Simulation summary

| Formula | Space group | System | Method | Remark | Result |
|---|---|---|---|---|---|
| TiSi2 | Cmcm | interstitial Ar, another low site, Ar takes a site of Si and pushes that atom out, Ar next to 2 Ti and 7 Si, host Si displaced off the lattice sites, 0.69 Å from the nearest ideal Si site | PBEsol on rescaled r2SCAN geometries | not checked against measurements; the lowest interstitial has a host atom off its site, which may take a high barrier to reach; the small cell strains the interstitial, raising its energy | energy relative to the most stable r2SCAN site (Ar with 2 Ti and 7 Si neighbors, host Si displaced off the lattice sites) excluding zero-point energy 0.14 eV |
| TiSi | Pnma | interstitial bromine, another low-energy configuration, substitutional Br on the Si sublattice with the ejected Si left off-lattice, Br with 5 Ti and 2 Si neighbors and 0.59 Å from the closest Si site of the perfect crystal | DFT-r2SCAN | not checked against measurements; the lowest interstitial has a host atom off its site, which may take a high barrier to reach; the small cell strains the interstitial, raising its energy | energy relative to the most stable r2SCAN site (Br with 5 Ti and 2 Si neighbors, host Si displaced off the lattice sites) excluding zero-point energy 0.05 eV |
| Ta2N | P-31m | interstitial boron, another low-energy configuration, substitutional B on the N sublattice with the ejected N left off-lattice, B with 6 Ta and 1 N neighbors and 0.13 Å from the closest N site of the perfect crystal | PBEsol on rescaled r2SCAN geometries | not checked against measurements; the lowest interstitial has a host atom off its site, which may take a high barrier to reach | energy relative to r2SCAN's most stable site (B next to 6 Ta, host N displaced off the lattice sites), without zero-point energy 0.05 eV |
| TiAlN2 | I41/amd | interstitial C, another low site, C takes a site of N and pushes that atom out, C next to 3 Al and 3 Ti, host N displaced off the lattice sites, 0.04 Å from the nearest ideal N site | PBEsol on rescaled r2SCAN geometries | not checked against measurements | energy relative to r2SCAN's most stable site (C next to 1 N, host N displaced off the lattice sites), without zero-point energy 0.11 eV |
| RuAl | Pm-3m | interstitial iodine, another low site, I takes a site of Al and pushes that atom out, I next to 7 Ru and 5 Al, host Al/Ru displaced off the lattice sites, 0.13 Å from the nearest ideal Al site | r2SCAN+rVV10 on rescaled r2SCAN geometries | not checked against measurements; the lowest interstitial has a host atom off its site, which may take a high barrier to reach; the small cell strains the interstitial, raising its energy | energy relative to the most stable r2SCAN site (I with 8 Ru and 5 Al neighbors, host Al displaced off the lattice sites) excluding zero-point energy 0.05 eV |
| W2C | P-31m | interstitial nitrogen, N in another low-energy site, 6×W + 1×C coordination, host C moved off the lattice sites, 2.02 Å away from the nearest ideal W site | r2SCAN+rVV10 on rescaled r2SCAN geometries | not checked against measurements; the lowest interstitial has a host atom off its site, which may take a high barrier to reach | energy relative to r2SCAN's most stable site (N next to 6 W, host C displaced off the lattice sites), without zero-point energy 0.04 eV |
| WC | P-6m2 | interstitial phosphorus, other low-energy P position, CN = 3 (C), 1.68 Å to the nearest regular C lattice site | PBEsol on rescaled r2SCAN geometries | not checked against measurements; the small cell strains the interstitial, raising its energy | energy relative to the most stable r2SCAN site (P with 6 W and 9 C neighbors, host C displaced off the lattice sites) excluding zero-point energy 0.20 eV |
| Mo2C | Pbcn | interstitial oxygen, additional low-energy O_i geometry, neighbours Mo ×6 and C ×2, nearest pristine-lattice Mo site at 2.04 Å | RPBE on rescaled r2SCAN geometries | not checked against measurements; the lowest interstitial has a host atom off its site, which may take a high barrier to reach | energy relative to r2SCAN's most stable site (O next to 4 Mo, host C displaced off the lattice sites), without zero-point energy 0.19 eV |